Calculated properties

PBEsol predicts that a neutral Co-site vacancy (site 3 of 4) in CoFe in P4mm, No. 99 (supercell of 32 atoms) has a mean radial displacement of the defect's first coordination shell (positive outward) of -0.076 angstrom and a largest displacement magnitude among host-lattice atoms of 0.078 angstrom. HSE06 gives a (010)-oriented surface of NbO₆SnTa in Cm, No. 8 (film 3.8 angstroms in thickness) a calculated direct band gap of 4.192 eV. PBEsol+D3(BJ) gives a neutral Ga vacancy in GaAlBAs3 in Imm2 (54-atom cell, from the pure elements) (remark: doubtful: it includes the strain energy of another functional's geometry) an energy of formation of 2.35 eV. r2SCAN-L predicts that a (100)-oriented surface of MgNiO₃ in Pnma, No. 62 (film 10.2 angstroms in thickness) has an electron affinity (EA) of 6.20 eV. PET-OMat-S (machine-learned potential) predicts that AuIn₄Ni in P4/mmm, No. 123 has a K_0 of 60 GPa. PBEsol gives a (110)-oriented surface of Ca₂InPd in P4/mmm, No. 123 (film 5.0 angstroms in thickness) an electronic DOS in a window of about ±0.2 eV centered on the Fermi energy of 0.490 states/eV per atom. DD-PBE0 gives a neutral P-site vacancy (site 2 of 8) in ordered Ga₀.₁₂₅Al₀.₈₇₅P in P3m1, No. 156 (supercell of 48 atoms) a calculated maximum gap around the Fermi energy of 1.335 eV and a calculated E_gap (HOMO-LUMO) of 0.000 eV. HSEsol predicts that the (110) surface of CoPt2Ni in Pmm2 (4.3 Å film) (remark: doubtful: the cells may be in different spin or electronic states, so their differences needn't come from the stated change) has an electronic DOS in a window of about ±0.2 eV centered on the Fermi energy of 0.296 states/eV per atom, a spin polarization around the Fermi energy of -3.35 % and a maximum local spin moment of 2.442 μB. v2-sregTM gives a neutral Hf-on-Ga antisite defect (next to 8 Ga and 4 Hf) in Ga₆HfMo in P4/mmm, No. 123 (supercell of 32 atoms) an electronic DOS in a window of about ±0.4 eV centered on the Fermi energy of 0.427 states/eV per atom. PBEsol gives a substitutional Ba impurity at the Na site in KNa₂O₄V in I-42m, No. 121 (1 out of 8) a net spin magnetic moment per cell of 1 μB and a maximum local spin moment of 0.182 μB. WC gives a neutral Zr-on-Hf antisite defect in CGeHfZr in P-6m2, No. 187 (32-atom cell, chemical potentials of the pure elements) (remark: doubtful: it includes the strain energy of another functional's geometry) an energy of formation of -0.03 eV. PBEsol gives a (001)-oriented surface of BiCaLi in Pnma, No. 62 (film 12.6 angstroms in thickness) an ionization potential of 2.82 eV. PBEsol predicts that AuOP₂Y₂ in C2/m, No. 12 has an E_f of -1.76 eV per atom. r2SCAN gives V3Se in Pm-3n a crystallographic density D_x of 7.383 g/cc, an average nearest-neighbor distance of 2.423 angstrom, an a-axis length of 4.707 angstrom and an average nearest-neighbor distance around Se (CN = 12) of 2.631 angstrom. HISS gives a (10-10)-oriented surface of CuPt₃Y₂ in P6₃/mmc, No. 194 (film 9.4 angstroms in thickness) a vacuum work function of 3.43 eV. HSE06 gives the (11-20) surface of Ca2Cu2PAs in P-6m2 (6.1 Å film) a calculated direct band gap of 1.128 eV.